DFT results

## Nb<sub>2</sub>N (#162), dissolved Si, chemical potentials bounded by the elemental phases or spontaneous vacancy formation, competing compounds not considered
optB86b-vdW on r2SCAN geometries results
remark: not checked against measurements; a lower, disordered structure isn't counted; this route is in doubt
activation energy for interstitial diffusion at equilibrium under Nb-rich conditions, referenced to the most stable site: 3.72 eV
activation energy for interstitial diffusion at equilibrium under N-rich conditions, referenced to the most stable site: 4.29 eV

## In–As bond cleavage in InCl<sub>2</sub>(H<sub>2</sub>O)-AsH<sub>2</sub> (a cluster model of InAs) by HF in aqueous solution, with 3 extra explicit water molecules and 1 M etchant, route where the new group first attaches to the metal
r2SCAN-D4/SMD//B3LYP-D4 results
remark: this method missed its lab check; the metal has fewer neighbors than in many solids, so may react far more easily than its film; the metal may hold too few waters; ωB97M-V's barriers on metals are below measured ones
ΔG‡ at 25 °C (maximum rise in G from the reactants or any prior minimum): 55.7 kJ mol⁻¹
log10 of the pseudo-first-order Eyring rate constant per bond in s⁻¹ at 25 °C and 1 mol/L etchant: 3.0

## am-SiO<sub>2</sub> with a surface OH concentration of 4.1 per nm², C atom (bonded to 3 H and C; C-C 1.52 Å; one of 2 alike) of intact adsorbed Hf(NEtMe)4, at a coverage of 0.69/nm²
PBEsol ΔSCF on r2SCAN+rVV10 geometries results
remark: its lab check passed, but had no case like this; one small patch, and a learned potential made the glass; the surface is metastable, as it has a lower form; at best metastable, as a reacted form is lower
carbon 1s ionisation energy referred to the adsorbate-free surface's vacuum level after calibration against a single measured line: 289.77 eV

## one Rh atom on free-standing pristine monolayer 1H-MoSe2
RPBE on r2SCAN+rVV10 geometries results
remark: the same calculation in r2SCAN+rVV10 missed its lab check
binding strength at the deepest site, measured from the isolated atom (positive if bound): 2.11 eV
transition-state energy for penetration relative to the free atom: 0.20 eV